With scalar-relativistic r2SCAN, we obtain for an isolated pair of neutral B and Cs atoms (lowest electronic state found, spin-unrestricted) an expectation value of S² (1.2 Å apart) of 2.03, an expectation value of S² (1.3 Å apart) of 2.03, an expectation value of S² (1.4 Å apart) of 2.03, an expectation value of S² (1.5 Å apart) of 2.03, an expectation value of S² (1.6 Å apart) of 2.03 and an expectation value of S² (1.8 Å apart) of 2.03.
Calculations on the nickel–selenium neutral-atom pair in isolation (unrestricted formalism, lowest electronic state obtained) with scalar-relativistic r2SCAN yield an expectation value of S² (0.6 Å apart) of 0.00, an expectation value of S² (0.7 Å apart) of 0.00, an expectation value of S² (0.8 Å apart) of 0.00, an expectation value of S² (0.9 Å apart) of 0.00, an expectation value of S² (1 Å apart) of 0.00 and an expectation value of S² (1.1 Å apart) of 2.01.
Calculations on the argon–manganese neutral-atom pair in isolation (unrestricted formalism, lowest electronic state obtained) with scalar-relativistic r2SCAN yield an expectation value of S² (1.8 Å apart) of 8.79, an expectation value of S² (2 Å apart) of 8.80, an expectation value of S² (2.2 Å apart) of 8.80, an expectation value of S² (2.4 Å apart) of 8.79, an expectation value of S² (2.6 Å apart) of 8.79 and an expectation value of S² (2.8 Å apart) of 8.78.
Calculations on the technetium–osmium neutral-atom pair in isolation (unrestricted formalism, lowest electronic state obtained) with scalar-relativistic r2SCAN yield an expectation value of S² (0.8 Å apart) of 4.08, an expectation value of S² (0.9 Å apart) of 3.82, an expectation value of S² (1 Å apart) of 3.79, an expectation value of S² (1.1 Å apart) of 3.78, an expectation value of S² (1.2 Å apart) of 3.76 and an expectation value of S² (1.3 Å apart) of 3.76.
With scalar-relativistic r2SCAN, we obtain for an isolated pair of neutral Cl and Mo atoms (lowest electronic state found, spin-unrestricted) an expectation value of S² (0.25 Å apart) of 3.83, an expectation value of S² (0.3 Å apart) of 3.76, an expectation value of S² (0.35 Å apart) of 3.76, an expectation value of S² (0.4 Å apart) of 3.75, an expectation value of S² (0.45 Å apart) of 3.75 and an expectation value of S² (0.5 Å apart) of 3.75.
With scalar-relativistic r2SCAN, we obtain for the lithium–manganese neutral-atom pair in isolation (unrestricted formalism, lowest electronic state obtained) an expectation value of S² (2.2 Å apart) of 6.56 and an expectation value of S² (2.4 Å apart) of 6.65.
Calculations on the sulfur–scandium neutral-atom pair in isolation (unrestricted formalism, lowest electronic state obtained) with scalar-relativistic r2SCAN yield an expectation value of S² (1 Å apart) of 3.75, an expectation value of S² (1.1 Å apart) of 0.78, an expectation value of S² (1.2 Å apart) of 3.75, an expectation value of S² (1.3 Å apart) of 0.76, an expectation value of S² (1.4 Å apart) of 0.76 and an expectation value of S² (1.5 Å apart) of 0.75.
Calculations on an isolated pair of neutral Cu and Y atoms (lowest electronic state found, spin-unrestricted) with scalar-relativistic r2SCAN yield an expectation value of S² (0.6 Å apart) of 6.01, an expectation value of S² (0.7 Å apart) of 2.02, an expectation value of S² (0.8 Å apart) of 2.02, an expectation value of S² (0.9 Å apart) of 2.02, an expectation value of S² (1 Å apart) of 2.04 and an expectation value of S² (1.1 Å apart) of 2.08.
With scalar-relativistic r2SCAN, we obtain for the gold–thallium neutral-atom pair in isolation (unrestricted formalism, lowest electronic state obtained) an expectation value of S² (1.6 Å apart) of 0.00, an expectation value of S² (1.8 Å apart) of 0.00, an expectation value of S² (2 Å apart) of 0.00, an expectation value of S² (2.2 Å apart) of 0.00 and an expectation value of S² (2.4 Å apart) of 0.00.
With scalar-relativistic r2SCAN, we obtain for an isolated pair of neutral Si and Tc atoms (lowest electronic state found, spin-unrestricted) an expectation value of S² (0.2 Å apart) of 3.75, an expectation value of S² (0.25 Å apart) of 3.75, an expectation value of S² (0.3 Å apart) of 3.75, an expectation value of S² (0.35 Å apart) of 3.75, an expectation value of S² (0.4 Å apart) of 0.75 and an expectation value of S² (0.45 Å apart) of 0.75.
With scalar-relativistic r2SCAN, we obtain for the calcium–rhenium neutral-atom pair in isolation (unrestricted formalism, lowest electronic state obtained) an expectation value of S² (0.7 Å apart) of 0.75, an expectation value of S² (0.8 Å apart) of 0.76, an expectation value of S² (0.9 Å apart) of 0.76, an expectation value of S² (1 Å apart) of 0.75, an expectation value of S² (1.1 Å apart) of 0.76 and an expectation value of S² (1.2 Å apart) of 0.76.
Calculations on the fluorine–magnesium neutral-atom pair in isolation (unrestricted formalism, lowest electronic state obtained) with scalar-relativistic r2SCAN (remark: the basis may hold a barely bound electron too tightly) yield an expectation value of S² (0.125 Å apart) of 0.76.
Calculations on an isolated pair of neutral Sr and Cd atoms (lowest electronic state found, spin-unrestricted) with scalar-relativistic r2SCAN yield an expectation value of S² (1.3 Å apart) of 2.02, an expectation value of S² (1.4 Å apart) of 2.01, an expectation value of S² (1.5 Å apart) of 2.01, an expectation value of S² (1.6 Å apart) of 2.01, an expectation value of S² (1.8 Å apart) of 2.01 and an expectation value of S² (2 Å apart) of 2.01.
With scalar-relativistic r2SCAN, we obtain for an isolated pair of neutral Mn and Ge atoms (lowest electronic state found, spin-unrestricted) an expectation value of S² (2 Å apart) of 4.99 and an expectation value of S² (2.2 Å apart) of 5.34.
Calculations on an isolated pair of neutral Cl and Lu atoms (lowest electronic state found, spin-unrestricted) with scalar-relativistic r2SCAN yield an expectation value of S² (0.7 Å apart) of 0.00, an expectation value of S² (0.8 Å apart) of 0.00, an expectation value of S² (0.9 Å apart) of 2.00, an expectation value of S² (1 Å apart) of 1.01, an expectation value of S² (1.1 Å apart) of 2.43 and an expectation value of S² (1.2 Å apart) of 2.01.
With scalar-relativistic r2SCAN, we obtain for the titanium–yttrium neutral-atom pair in isolation (unrestricted formalism, lowest electronic state obtained) an expectation value of S² (2 Å apart) of 8.85 and an expectation value of S² (2.2 Å apart) of 9.04.